* CoMgSc3 [P21/m]: r2SCAN unsigned quadrupole coupling constant (QCC) of Co 53.0 MHz, maximum cobalt nuclear quadrupole resonance (NQR) frequency 11.0 MHz
* YNb2Ir2 [I4/mmm]: r2SCAN colour parameter L* 74, a* coordinate in CIELAB color space -2, colour coordinate b* 1, C* value in CIELAB color space 2
* Hf5NbRu6 [Immm]: r2SCAN mean Hf Bader volume 12.7 Å3, mean Nb Bader volume 13.8 Å3, mean Ru Bader volume 20.4 Å3
* Ba2BiO9ScTi2 [Cmmm]: r²SCAN shifted to the HSE06 gap threshold energy for direct absorption of 1 per micrometer 3.98 eV, theoretical absorption onset relative to the band gap 0.51 eV, threshold energy for direct absorption of 10 per micrometer 4.15 eV, direct absorption coefficient at 589 nm 0.00 per μm, theoretical maximum power conversion efficiency of a 0.5 μm thick solar cell from direct absorption 0.1 %